Simulation summary

[r2SCAN on HSE06 geometries] cubic diamond (carbon), B–Si defect pair (B_C–Si_C), charge 0, spin 1/2, about C3v symmetry, nucleus: C with 4 C at 1.53 to 1.54 Å, 4.8 Å from the atom with the most spin, mean of 3 alike (remark: in a test radical the isotropic part was over 25% off the all-electron value): A_iso(¹³C) = 3.77 MHz, dipolar ¹³C hyperfine coupling constant T (A∥ = a_iso + 2T) = 1.12 MHz
[DD-PBE0 on HSE06 geometries] 4H-silicon carbide (P6₃mc), Ti–F defect pair (Ti_Si–Fᵢ), 4H polytype, charge 0, spin 1/2, on the quasi-cubic site of Si, about Cs symmetry, nucleus: C with 4 Si at 1.88 to 1.90 Å, 5.05 Å from the atom with the most spin (remark: this charge is never the stable one): A_iso(¹³C) = 13.9 MHz, dipolar ¹³C hyperfine coupling constant T (A∥ = a_iso + 2T) = 0.96 MHz, spin-up minus spin-down electron count in the atom's Voronoi cell = 0.010 electrons
[r2SCAN on HSE06 geometries] wurtzite AlN (P63mc), C on N's site next to Mg on Al's site, charge +1, spin 1/2, about C1 symmetry, nucleus: C with 1 N at 1.59 Å, 3 Al at 1.93 to 2.25 Å and 1 Mg at 2.37 Å, part of the defect and with the most spin (remark: this charge is never the stable one; in a test radical the isotropic part was over 25% off the all-electron value): A_iso(¹³C) = 124 MHz, dipolar ¹³C hyperfine coupling constant T (A∥ = a_iso + 2T) = 63.3 MHz
[r2SCAN on HSE06 geometries] monoclinic hafnia (P2₁/c), C–Zr defect pair (C_O–Zr_Hf), charge +3, spin 1/2, on the O site with 3 Hf at a mean 2.08 Å, about C1 symmetry, nucleus: C with 2 O at 1.38 to 1.40 Å, 2 Hf at 2.31 to 2.45 Å and 1 Zr at 2.63 Å, part of the defect and with the most spin (remark: in a test radical the isotropic part was over 25% off the all-electron value): A_iso(¹³C) = 143 MHz, dipolar ¹³C hyperfine coupling constant T (A∥ = a_iso + 2T) = 62.1 MHz
[DD-PBE0 on HSE06 geometries] monoclinic zirconium dioxide (P2₁/c), C–N defect pair (C_O–N_O), charge +2, spin 1/2, on the O site with 3 Zr at a mean 2.09 Å and the O site with 3 Zr at a mean 2.09 Å, about C1 symmetry, nucleus: C with 1 N at 1.23 Å and 2 Zr at 2.29 to 2.41 Å, part of the defect and with the most spin: A_iso(¹³C) = 16.4 MHz, dipolar ¹³C hyperfine coupling constant T (A∥ = a_iso + 2T) = 36.3 MHz, spin-up minus spin-down electron count in the atom's Voronoi cell = 0.379 electrons
[r2SCAN on HSE06 geometries] BN (F-43m), C on B's site next to S on N's site, charge +1, spin 1/2, about C3v symmetry, nucleus: C with 3 N at 1.46 Å and 1 S at 1.99 Å, part of the defect and with the most spin (remark: in a test radical the isotropic part was over 25% off the all-electron value): A_iso(¹³C) = 146 MHz, dipolar ¹³C hyperfine coupling constant T (A∥ = a_iso + 2T) = 68.7 MHz